DFT results

ThCr2Si2-type TbFe2Ge2 | HSE06 (remark: doubtful: the run may have ended in a false, metastable or unconverged electronic or spin state) | N(E) within ~0.2 eV of E_F 0.886 states/eV per atom | spin polarisation in the vicinity of the Fermi level -72.79 % | largest single-site spin moment (m_max) 6.073 Bohr magnetons
Sc4Pd2AgIn (R-3m) | rev-vdW-DF2 | N(E) within ~0.2 eV of E_F 0.691 states/eV per atom
USb (Pm-3m), (110) surface, 15.6 Å film | LDA | N(E) within ~0.2 eV of E_F 3.329 states/eV per atom | spin polarisation in the vicinity of the Fermi level 79.73 % | largest single-site spin moment (m_max) 2.398 Bohr magnetons
Mn3Co (P4/mmm) | GGA-PBEsol (remark: doubtful) | N(E) within ~0.2 eV of E_F 0.918 states/eV per atom | mean Fermi speed 2.053 10⁵ m/s | spin polarisation in the vicinity of the Fermi level 70.04 % | G_VRH 105.3 GPa | modulus of elasticity (Hill average) 268.4 GPa | elastic stiffness coefficient c11 291.6 GPa
Ca5Pd4Au(101) surface (P4/mmm, tetragonal), thickness t = 13.7 Å | HSE06 | N(E) within ~0.2 eV of E_F 0.377 states/eV per atom
NbNi2(001) surface (Cmcm, orthorhombic), thickness t = 11.0 Å | vdW-DF3-opt1 | N(E) within ~0.2 eV of E_F 0.652 states/eV per atom
TaAu5(010) surface (Amm2, orthorhombic), thickness t = 5.6 Å | HSEsol (remark: doubtful: the cells may differ in a second way, such as a distortion that only some of them made, so their differences needn't come from the stated change) | N(E) within ~0.2 eV of E_F 0.395 states/eV per atom
NiAu2Zn3 (P4/mmm), (101) surface, 8.6 Å film | WC | N(E) within ~0.2 eV of E_F 0.320 states/eV per atom
Pt2Ni(001) surface (I4/mmm, tetragonal), thickness t = 5.5 Å | r²SCAN | N(E) within ~0.2 eV of E_F 0.977 states/eV per atom | spin polarisation in the vicinity of the Fermi level -61.74 % | largest single-site spin moment (m_max) 1.166 Bohr magnetons | orbital magnetic moment of the most magnetic element 0.042 Bohr magnetons
PdCo2NiGe2(11-20) surface (P3m1, trigonal), thickness t = 6.0 Å | r²SCAN | N(E) within ~0.2 eV of E_F 0.502 states/eV per atom | spin polarisation in the vicinity of the Fermi level -14.44 % | largest single-site spin moment (m_max) 1.642 Bohr magnetons
PbO2 (C2/m, monoclinic) | LDA | N(E) within ~0.2 eV of E_F 0.125 states/eV per atom
CaMnFeSi2(100) surface (I-4m2, tetragonal), thickness t = 5.8 Å | HISS | N(E) within ~0.2 eV of E_F 0.244 states/eV per atom | spin polarisation in the vicinity of the Fermi level 21.99 % | largest single-site spin moment (m_max) 3.939 Bohr magnetons